Simulation summary

| Formula | Symmetry | System | Theory | Remark | Isotropic ⁷³Ge hyperfine coupling a [MHz] | Axial ⁷³Ge hyperfine coupling b (A∥ = a + 2b) [MHz] |
|---|---|---|---|---|---|---|
| zinc-blende Si0.5Ge0.5 | - | Co substitutional on Si, an ordered alloy, charge -1, spin 1, about Cs symmetry, nucleus: Ge with 1 Co at 2.36 Å and 3 Si at 2.39 to 2.40 Å, 2.36 Å from the atom with the most spin | DD-PBE0 on HSE06 geometries | the isotropic part lacks core polarization | -16.3 | -1.51 |
| diamond-cubic Ge | Fd-3m, No. 227 | S–In defect pair (S_{Ge}–In_{Ge}), at the measured lattice, charge 0, spin 1/2, about C3v symmetry, nucleus: Ge with 3 Ge at 2.45 Å and 1 S at 2.47 Å, with the most spin, mean of 3 alike | DD-PBE0 on HSE06 geometries | the cell is far too small for this state; sensitive to the k-mesh; the isotropic part lacks core polarization | -44.9 | -4.56 |